First-principles data

| Crystal | Symmetry | System | Functional | Remark | Result |
|---|---|---|---|---|---|
| single Ag adatom on a freestanding 1T-SnS2 monolayer | - | - | r²SCAN+rVV10 | depends on the cell's size; a carrier spreads over the cell; not checked against measurements | neutral defect formation energy referenced to fcc Ag 1.38 eV |
| reaction [Si(OH)4] + C3H6O3 ⇌ [Si(C3H5O3)(OH)3] + H2O in aqueous solution | - | ligand, in any protonation state: L-lactate | ωB97M-V/C-PCM//B3LYP-D4 with no outer waters | not checked against measurements, and ωB97M-V/SMD's mean absolute error on binding constants is 8.1 log units | decimal logarithm of the equilibrium constant K at 25 °C -2.1 |
| pair of neutral Si and Cs atoms in vacuum | - | lowest electronic state found, unrestricted calculation | scalar-relativistic PBE0 | unlike r2SCAN's | number of excess majority-spin electrons at a distance of 1.1 Å 1; number of excess majority-spin electrons at a distance of 2.4 Å 1 |
| zinc-blende GeSi | F-43m | Ni on Ge's site | DD-RSH-CAM | less sure for a partly filled d or f shell; this method missed its lab check | charge-state transition level (0/-1) referenced to the VBM 0.20 eV; charge-state transition level (0/-1) under the CBM 0.80 eV |
| Ge-doped antipolar orthorhombic Pbca ZrO2 with 6.25% of the cation sites occupied by Ge | - | in-plane cell vectors of the polar phase's (111) plane scaled by -2% biaxial strain, own orientation of lowest energy, one special quasi-random Zr30Ge2O64 cell | r²SCAN+rVV10 | - | effective coordination number of Ge 5.8; d_mean(Ge), bond length 1.938 Å; effective coordination number of Zr 6.8; d_mean(Zr), bond length 2.136 Å; effective coordination number of O 3.3; d_mean(O), bond length 2.118 Å |
| polar Pca2₁ phase of HfO2 with 12.5 cat.% Nb and N on 6.25% of anion sites | - | mechanically free, single Hf28Nb4O60N4 SQS, monodomain, long axis as 1, polarization as 3, sign of P taken from the fluorite reference | LDA | not checked against measurements | elastic stiffness C44 93 GPa; elastic stiffness C55 99 GPa; elastic stiffness C66 142 GPa |
| InGaZnO4 with an amorphous structure | - | O atom (bonded to 1 In, 1 Ga and 2 Zn; to 1 In, 1 Ga and 1 Zn without the defect; 3.44 Å from the defect) at an O vacancy (charge 0; the missing O was bonded to 3 In and 1 Zn; nearest metals Zn at 1.6 Å, In at 2.0 Å, In at 2.3 Å, In at 2.5 Å and Zn at 3.0 Å) | LAK on r²SCAN geometries | such values missed their lab check; a learned potential made the glass | oxygen-17 quadrupolar coupling C_Q 3.04 MHz |
| dried a-SiO2 substrate with strained Si exposed at the surface and free OH at 1.4 groups/nm² | - | reaction MoCl5 → MoCl4* + Cl* at a full inhibitor layer of butanethiol (bound by BuSH → C4H9S* + H*; 0.7 per nm²), 1.45 nm² supercell | rev-vdW-DF2//r²SCAN+rVV10 | not checked against measurements; one patch of a glass that a learned potential made; the slab has a lower form | transition-state energy relative to the separated reactants 0.16 eV; activation barrier from the adsorbed state 0.89 eV; final-state energy with products adsorbed, relative to reactants at infinite separation -1.04 eV |
| OSG (SiCOH) with a Si-CH2-Si to Si-O-Si ratio of 1:3 (Si32C16O48H32 cell) | - | one CO molecule | transition-state theory on r²SCAN on r²SCAN+rVV10 geometries | not checked against measurements; the glass is a bond-switching model; uncertain by an order of magnitude or more; a real film may be far more permeable; in some cells the top is approximate, as no saddle converged | log₁₀[P/(mol m⁻¹ s⁻¹ Pa⁻¹)] for the dilute gas at 25 °C, 5-cell median -28.2; log₁₀[P/(mol m⁻¹ s⁻¹ Pa⁻¹)] for the dilute gas at 200 °C, 5-cell median -23.3; log₁₀[P/(mol m⁻¹ s⁻¹ Pa⁻¹)] for the dilute gas at 400 °C, 5-cell median -20.7 |
| the aqueous half-reaction [Ru(C2O4)(H2O)4]⁺ + e⁻ ⇌ [Ru(C2O4)(H2O)4] | - | ligand, in any protonation state: oxalate | ωB97M-V/SMD//B3LYP-D4 with 12 explicit outer waters | the method's mean absolute error on like measurements is 0.19 V | E° vs SHE -0.03 V |
| the reaction RhCl(CO)2* + O* → RhCl(CO)* + CO2* on Rh(111) | - | - | RPBE//rev-vdW-DF2 | the saddle is only one stage's, and another may be higher; a lower path, on which other bonds change too, may exist; DFT didn't follow the whole path | E_TS − E_IS, with the reactants adsorbed separately as the initial state 1.54 eV |
| HCOOH* dissociation to COOH* + H* at the (111) surface of copper | - | - | rev-vdW-DF2 | not checked against measurements | reaction energy with each species adsorbed separately 0.39 eV |
| In-Zn-O in the amorphous phase (In:Zn at. ratio 1:3) | - | In atom (bonded to 6 O; 3.31 Å from the defect) at interstitial H (charge -1; as H on metal; nearest metals Zn at 1.6 Å, Zn at 1.7 Å, Zn at 2.6 Å, Zn at 2.6 Å and Zn at 2.8 Å) | r2SCAN | such values missed their lab check, which had only other elements; a learned potential made the glass; usually not the lowest form at this charge; includes a lasting rearrangement of the glass | QCC C_Q for In-115 141 MHz; asymmetry parameter of the nuclear quadrupole interaction 0.64 |
| gaseous AlH2(NHMe) | - | name: dihydrido(methylamido)aluminium | binary-encounter-Bethe (BEB) theory on Hartree-Fock orbitals with an ωB97M-V threshold | not checked against measurements | maximum total EI cross section 9.06 Å²; incident electron energy at maximum ionization cross section 68 eV |
| wurtzite gallium mononitride | - | V_Ga-H_i, charge +1, spin 3/2, about Cs symmetry, nucleus: Ga with 4 N at 1.93 to 1.95 Å, 1.94 Å from the atom with the most spin | DD-PBE0 on HSE06 geometries | a state with opposed spins is lower; the ground state is unsure; the isotropic part lacks core polarization | Fermi contact term for ⁶⁹Ga -31.9 MHz; axial hyperfine coupling constant b of ⁶⁹Ga (with A∥ = a + 2b) -0.29 MHz |
| substitutional Cl at the Co site 1.9 Å below the Co/Si-terminated CoSi2(110) surface | - | - | r²SCAN+rVV10 on rescaled rev-vdW-DF2 geometries | the same calculation in rev-vdW-DF2 missed its lab check on pure metals; metastable, as the impurity lies over 1 eV lower away from the site | substitution energy with Cl referenced to HCl(g) − ½ H2(g) and Co to ferromagnetic bulk Co 3.77 eV; ΔE_seg (this site minus the equivalent site at 3.8 Å depth) -0.13 eV |
| m-HfO2 (P21/c) | - | in-plane lattice fixed to the polar phase's (001) plane at -3% biaxial strain, most stable orientation of this phase | r2SCAN | not checked against measurements | calculated E_gap 4.58 eV |
| HfO2 + 12.5 at.% Al + 12.5 at.% Nb (cation basis), orthorhombic Pbca, antipolar | - | relaxed lattice parameters and positions (zero stress), one Hf24Al4Nb4O64 SQS, no configurational averaging | r²SCAN+rVV10 | not checked against measurements | energy above the polar orthorhombic phase (Pca2_1) 19.6 meV per formula unit |
| gas-phase reaction Al2(CH3CH2CH2CH2)2(CH3)4 → 2 Al(CH3CH2CH2CH2)(CH3)2 | - | - | PBE0-D3(BJ) | not checked against measurements | Δ_dissH(298 K) 89.9 kJ mol⁻¹; reaction entropy at 298 K and 1 bar 208 J/(mol K) |
| amorphous In-Ga-Zn oxide (In:Ga:Zn = 2:2:1) | - | O atom (bonded to 1 In and 2 Ga at 1.88 to 2.12 Å), defect-free, quenched sample 7 | r²SCAN with semicore states | such values missed their lab check; a learned potential made the glass | oxygen-17 quadrupolar coupling C_Q 5.27 MHz |
| bare (0001)-oriented cobalt surface | - | ordered monolayer of the phosphonic acid C11H25O3P (R-PO(OH)2 → RPO3H* + ½ H2, R = undecyl), areal density 3.81 nm⁻², 1-molecule supercell | r²SCAN+rVV10 on rev-vdW-DF2 geometries | not checked against measurements; uncertain by about 0.2 μB | adsorbate-induced shift in the spin moment of the FM slab 0.4 μB per molecule |
| aqueous [ReO3(OH)(H2O)] | - | distorted trigonal bipyramidal, singlet | B3LYP-D4/C-PCM with no outer waters | - | shortest bond length from Re to oxo 1.709 Å; longest bond length from Re to oxo 1.718 Å; bond length R(Re–OH) 1.892 Å; r(Re–O_water) 2.414 Å |
| Ca/O co-substituted wurtzite Al0.67Sc0.33N (4.17% of cation sites Ca, 4.17% of anion sites O) | - | relaxed lattice parameters and positions (zero stress), one Al30Sc16Ca2N46O2 SQS, no configurational averaging | r2SCAN | - | ε_⊥(0) relative to c at fixed strain 9.60; static relative permittivity ε_r along c at constant strain 14.29 |
| gaseous Se(CF3) | - | name: (trifluoromethyl)selenium | r²SCAN-D4//ωB97X-D3(BJ) | not checked against measurements | vertical IP 10.11 eV; adiabatic ionization energy (AIE) 9.88 eV; vertical EA 2.69 eV; adiabatic electron affinity (AEA) 2.89 eV; anion VDE 3.04 eV |
| pair of neutral Nb and Tl atoms in vacuum | - | lowest-energy electronic solution found, head-on encounter, energy as E_CM | scalar-relativistic ωB97M-V | not checked against measurements | r_min(E = 300 eV) 0.986 Å; r_min(E = 1000 eV) 0.739 Å; r_min(E = 3000 eV) 0.538 Å |
| rupture of the Si–N linkage of the Si(OH)2-NH moiety in a ring-shaped silicon nitride model cluster, Si(OH)2NH(SiH2NH)2, by H3PO4 in water | - | extra explicit waters: 3, etchant: 1 M, mechanism: associative | r²SCAN-D4/SMD//B3LYP-D4 | this method missed its lab check; the change with temperature is unreliable; ωB97M-V's Si-N barriers are far below those from measured etch rates | log₁₀(k_TST/s⁻¹) per bond (80 °C, [etchant] = 1 M) 7.3; log₁₀(k_TST/s⁻¹) per bond (160 °C, [etchant] = 1 M) 6.3 |
| Si(100)-(2×1):Cl with one Cl on each dimer atom | - | etch step (*Ge)SiCl3 + Cl(g) → *Ge• + SiCl4(g) (Cl• breaking the last Si-Ge back bond, from the Si side; once the site has reacted with 2 Cl2; Ge in place of two of the site's Si neighbours), 1.18 nm² surface cell | RPBE//r²SCAN+rVV10 | not checked against measurements; includes the strain of a crowded layer | product desorption energy -0.19 eV |
| wurtzite ZnO | P63mc | interstitial O, in its lowest form at each charge | DD-r²SCAN | not checked against measurements | P_min (q = +1, E_F at VBM), lowest principal value of the elastic dipole tensor P_ij (P > 0 for expansion) 11.8 eV; middle principal elastic dipole moment at charge +1, Fermi level at VBM (sign convention: positive expands the crystal) 13.4 eV; elastic dipole tensor, max. principal value (q = +1, E_F at VBM, > 0 for expansion) 16.1 eV |
| the gas-phase dissociation C2F5CH=CH2 → CF3CF2CHCH + H | - | parent molecule: 3,3,4,4,4-pentafluoro-1-butene | PBE0-D3(BJ)//ωB97X-D3(BJ) | not checked against measurements | D_0 4.65 eV |
| clean (010)-oriented NiSi surface (Pnma convention, b shorter than a and c) | - | N atom (in C3H10AlN; bonded to 3 C and Al) of reacted AlH3(NMe3) (split into C3H11AlN (on Ni and Si) and H (on Si)), surface concentration Γ = 0.89 nm⁻² | PBEsol ΔSCF on r²SCAN+rVV10 geometries | not checked against measurements; the thin slab distorts; the surface is metastable, as it has a lower form; other products may be lower; the hole is probably overscreened in this small cell | core-level N 1s binding-energy shift (relative to N bonded to 3 C and Al in gaseous AlH3(NMe3), after adding the adsorbate-free surface's work function) -0.50 eV |
| gas-phase reaction cyclo[C(CH2)CHCHCHCH] → cyclo[C(CH)CHCHCHCH] + H | - | - | CCSD(T)//PBE0-D3(BJ) | - | molar enthalpy of reaction at 298 K 467.7 kJ mol⁻¹ |
| adsorbed SiF(CH3)3 on Ir(111) | - | - | rev-vdW-DF2 | - | ΔZPE of adsorption -0.03 eV; total net Bader charge summed over the adsorbate atoms -0.01 e; ΔWF on adsorption, 1.03 nm² per adsorbate 0.27 eV; highest harmonic wavenumber of the adsorbate 3022 cm^-1 |